Computed values

- AuGa4AlSb6 [P3m1, trigonal]: PET-OMAD-S (machine-learned potential) C44 9.66 GPa, ν (Hill average) 0.362, longitudinal sound speed in the polycrystalline material 3.446 km/s, speed of sound (shear waves, polycrystal) 1.602 km/s, Debye characteristic temperature from elastic data 175.6 K
- ordered AlP0.6Sb0.4 [I-4m2, tetragonal]: r2SCAN meta-GGA E_form -0.5 eV per atom
- Cd2MgSTe2 [P3m1, trigonal]: r2SCAN meta-GGA volume per atom 31 Å3/atom
- ZnAl3 [P-6m2, hexagonal]: DFT (PBEsol) ⟨ρλ⟩ (orientational average) 5.825 10⁻¹⁶ Ω m², in-plane ρλ product 5.820 10⁻¹⁶ Ω m², ρ_0λ along c 5.835 10⁻¹⁶ Ω m², ν (Hill average) 0.382, longitudinal sound speed in the polycrystalline material 5.272 km/s, speed of sound (shear waves, polycrystal) 2.302 km/s
- Sr2CaTe3 [P-3m1, trigonal]: MACE-MPA-0 (machine-learned potential) Hill-averaged shear modulus G_H 22.00 GPa, Young's modulus E in the Hill approximation 54.35 GPa, C11 62.37 GPa, C12 18.30 GPa, C13 22.93 GPa, C33 55.26 GPa
- Cu2MnSiSe4 [I-42m, tetragonal], -0.8% (001) biaxial strain: r2SCAN meta-GGA (remark: without LO-TO splitting) maximum zone-center phonon frequency (no LO-TO splitting) 404 cm-1
- Sc2AgSi2 [P4/mbm, tetragonal]: WC density of states N(E) averaged over approximately E_F ± 0.2 eV 0.502 states/eV per atom
- Be4SO3 [Cm]: DFT (PBEsol) volume per atom 9 Å3/atom
- ordered LiGaSe1.5Te0.5 [C2, monoclinic]: SCAN0 calculated minimum direct band gap 3.786 eV
- CsMg4PAs2 [P4/mmm, tetragonal], -2% (100) biaxial strain: r2SCAN+SOC strain energy E_s 5.047 meV per atom, ⟨σ_∥⟩ (tension positive) -1.590 GPa
- Cs4ZnSb2 [R-3m, rhombohedral]: PET-OMAD-S (machine-learned potential) lowest Γ-point phonon frequency excluding acoustic modes (imaginary reported as negative) 40.61 cm-1
- ordered MgSiP0.5Sb1.5 [C2, monoclinic]: mBEEF calculated band gap 1.4 eV